DFT results

| Crystal | Symmetry | Case | Method | Remark | Result |
|---|---|---|---|---|---|
| As₅GaIn₄ | I4̄ | - | DFT-PBEsol | - | elastic constant C44 38.07 GPa; Poisson's ratio (Hill average) 0.287; Vickers hardness (empirical estimate) 4.349 GPa; longitudinal speed of sound in a polycrystal 4.169 km/s; transverse speed of sound in a polycrystal 2.278 km/s; elastic Debye temperature 252.0 K |
| WMoSSe3 | P2/m | sheet, 2 layers | HISS | - | theoretical smallest direct gap 1.970 eV |
| BSSe | P1̄ | As_{Se} center, 1-in-12 replacement | r2SCAN+D3(BJ) | - | substitution energy 1.03 eV |
| Mg₁₅Sc | P6̄m2 | Zn_{Mg} center (site 3 of 5), 1-in-45 replacement | DFT-HSE06 | - | substitution energy -0.08 eV |
| Cr₂O₆Y | P3̄1m | Ni_{Cr} center, 1-in-6 replacement | SCAN+rVV10 | doubtful: it includes the strain energy of another functional's geometry | substitution energy 3.60 eV |
| Hf₃Se₉TeTi₂ | P3m1 | vanadium substitutional on hafnium (site 1 of 3), 1-in-9 replacement | rVV10 | - | substitution energy 2.24 eV |
| Bi₂CaO₆Sr | R3 | - | PBEsol+D3 | - | hole mass (harmonic mean over directions) 1.389 m_e; shear modulus (Hill average) 46.32 GPa; Young's modulus (Hill average) 121.0 GPa; highest zone-centre vibration of the computed cell 512.0 cm⁻¹; Poisson's ratio (Hill average) 0.306; longitudinal speed of sound in a polycrystal 4.926 km/s |
| B₂NRh₂Sr | I4/mmm | Ca_{Sr} center, 1-in-5 replacement | r2SCAN+D3(BJ)-ATM | - | substitution energy -0.16 eV |
| Cr₅V₃ | P4/mmm | neutral Vac_{Cr} center (next to 8 V), 32-site supercell | r2SCAN+rVV10 | - | density of states within about 0.4 eV of the Fermi level 0.747 states/eV per atom |
| InGa3Al6As6Sb4 | C2 | - | PET-OMat-S+D3(BJ) (machine-learned potential) | - | volume 25.8 Å³ per atom |
| tetragonal germanium phosphide | - | (110) facet, 7.5 Å slab | r2SCAN+D3(BJ) | - | surface energy 0.82 J/m² |
| AgAlTe2 | I-42d | Hg substituting for Al, 1 in 8 | DFT (LDA) | doubtful: it includes the strain energy of another functional's geometry | substitution energy 1.26 eV |
| Ag₄Se₄Si | Cm | (010) facet, 13.2 Å slab | r2SCAN+D3(BJ) | - | ionization potential 5.64 eV |
| AlAs₈Ga₄In₃ | Amm2 | neutral V_{In} center (site 2 of 3), 32-site supercell | DFT-HSE06 | - | theoretical widest gap near the Fermi level 0.700 eV; theoretical gap between filled and empty levels 0.000 eV |
| As₂La₄STe | Imma | neutral V_{Te} center, 32-site supercell | DFT-PBEsol | - | density of states within about 0.4 eV of the Fermi level 0.510 states/eV per atom |
| MoNiB2 | P21/m | (110) surface, 11.6 Å film | DFT-HSE06 | - | density of states within about 0.2 eV of the Fermi level 0.272 states/eV per atom |